{"compound": "Au(111) bonded to In₂O₃(11−20) (corundum type)", "method": "r2SCAN+rVV10", "interfacial spacing d [Å]": 2.07}
{"compound": "Fe(110) bonded to Ti-terminated tetragonal perovskite-type PbTiO₃(100)", "method": "r2SCAN+rVV10", "interfacial spacing d [Å]": 1.67}
{"compound": "Sb(0001) on AlN(11−20) (wurtzite structure)", "method": "r2SCAN+rVV10", "interfacial spacing d [Å]": 2.41}
{"compound": "Pt(001) bonded to C(0001) (graphite type)", "method": "r2SCAN+rVV10", "interfacial spacing d [Å]": 3.32}
{"compound": "Bi(0001) on TiO2(110) (rutile structure)", "method": "r2SCAN+rVV10", "interfacial spacing d [Å]": 2.34}
{"compound": "Al(111) on LiYF4(112) (scheelite structure)", "method": "r2SCAN+rVV10", "interfacial spacing d [Å]": 2.20}
{"compound": "Ca(001) bonded to C(111) (diamond type)", "method": "r2SCAN+rVV10", "interfacial spacing d [Å]": 2.13}
{"compound": "CuAu(101) bonded to C(001) (diamond type)", "method": "r2SCAN+rVV10", "interfacial spacing d [Å]": 1.94}
{"compound": "Bi(0001) bonded to wolframite-type InTaO₄(010)", "method": "r2SCAN+rVV10", "interfacial spacing d [Å]": 2.38}
{"compound": "Ta(110) on ZrO2(101) (tetragonal zirconia structure)", "method": "r2SCAN+rVV10", "interfacial spacing d [Å]": 1.30}
{"compound": "Co(0001) bonded to monoclinic tungsten trioxide-type WO₃(001)", "method": "r2SCAN+rVV10", "interfacial spacing d [Å]": 1.40}
{"compound": "In(101) bonded to K2NiF4-type Sr₂TiO₄(001)", "method": "r2SCAN+rVV10", "interfacial spacing d [Å]": 2.73}